* Co1 Ni2 in #139: DFT (PBEsol) magnetic moment per atom 0.99 Bohr magnetons per atom
* As2 Ga2 In1 Sb1 in #44: DFT (r2SCAN) lowest q = 0 optical phonon frequency ν_opt (minus sign if imaginary) 47.60 cm⁻¹, isotropic average of the lattice thermal conductivity tensor at room temperature 14.26 W/(m·K), mean phonon thermal conductivity κph at room temperature, excluding phonon-isotope scattering 14.40 W/(m·K)
* cubic double perovskite Sr2IrNiO6: hybrid DFT (HSE06) mass density 7.154 g cm⁻³, avg. NN distance rNN 2.091 angstrom, lattice parameter a 7.856 angstrom, average distance from Sr to its 12 nearest neighbors 2.778 angstrom
* LiCaRuGa3 in R3m, +1.5% biaxial strain in the (0001) plane: HISS+SOC V/N 17.8 Å3/atom
* Br1 Ca1 O6 Tl1 in #149: DFT (r2SCAN) (remark: without LO-TO splitting) highest-frequency Γ mode without LO–TO splitting 640 cm⁻¹
* Ni1 Pd1 Pt2 in #123: hybrid DFT (HSE06) E_f -0.25 eV/atom
* AgCuCdSiTe4 in I-4: OFR2 calculated energy band gap 0.45 eV
* ordered Cd0.5Hg0.5O in #194: r2SCAN+D3(BJ)-ATM (remark: doubtful) one-third of the trace of the high-frequency dielectric tensor 5.090, mean long-wavelength refractive index 2.256
* Cd1 Ge1 Na2 Se2 Te2 in #5: DFT (r2SCAN) V/N 28.5 Å3/atom
* ordered MgMnSi0.5Ge0.5 in #74: r2SCAN+rVV10 (remark: not the ground state) magnetic moment per atom 1.09 Bohr magnetons per atom
* gallium monoxide in #44, -1% [010] uniaxial strain: DFT (PBEsol) lowest q = 0 optical phonon frequency ν_opt (minus sign if imaginary) 146.6 cm⁻¹, one-third of the trace of the high-frequency dielectric tensor 4.559, mean long-wavelength refractive index 2.135
* α-quartz silica in #154: AM05 calculated energy band gap 6.06 eV [measured: band gap = 9.0 eV (quartz, approximate)]
* Au1 Cu1 I4 Rb1 Tl1 in #5: PBEsol+D3(BJ) calculated energy band gap 2.47 eV
* Ag4 Ge1 Pd4 in #139: DFT (PBEsol) E_f -0.11 eV/atom
* Li1 Na2 S4 Ta1 in #111, +2% [100] uniaxial strain: DFT (PBEsol) (remark: without LO-TO splitting) highest-frequency Γ mode without LO–TO splitting 442 cm⁻¹
* H2 I1 Rb1 Se1 in #51: r2SCAN+D3(BJ)-ATM E_f -0.74 eV/atom